Computed values

According to RPBE//r2SCAN+rVV10, the reaction BH2* → BH* + H* (decomposition of an adsorbed fragment; the group's H moves to a surface Si atom that is three or more bonds from its site, and its B atom bonds to a surface Si atom that is two bonds from its site) at the two atoms of one dimer (Si-BH2 and Si-H) on otherwise adsorbate-free Si(001)-2×1 at −3.0% in-plane strain (surface cell area 2.22 nm²) (remark: r2SCAN+rVV10 missed its lab check on barriers; a state with two lone dangling bonds may have a lower, spin-polarized form; the surface rearranged as it relaxed) has an E_a of 1.72 eV and a backward reaction barrier of 1.85 eV.
According to RPBE//r2SCAN+rVV10, the etch step (*O)3Si(OH) + HF(g) + HF(g) → (*O)3SiF + HF(g) + H2O(g) (HF replacing OH, with a second HF as the proton's relay) on amorphous SiO2 with an OH coverage of 4.1 nm⁻² (Si site with initial Si–O bond lengths of 1.60, 1.63, 1.64 and 1.64 Å, cell area 1.45 nm²) (remark: r2SCAN+rVV10 missed its lab check on barriers; one patch of a glass that a learned potential made; one site of one small amorphous model; the surface is metastable, as it has a lower form) has an activation energy from the adsorbed state of 0.97 eV, a saddle-point energy relative to the separated reactants of 0.28 eV, a reverse barrier from the adsorbed products of 1.39 eV and an overall barrier including desorption (largest rise from any state to a later one) of 0.97 eV.